ScPdSn (P-62m): calculated and measured properties

Lattice constant c
- experiment: 3.62 Å (Fe2P type)
- calculated, r²SCAN: 3.589 Å

Lattice constant a
- experiment: 7.471 Å (Fe2P type)
- calculated, r²SCAN: 7.497 Å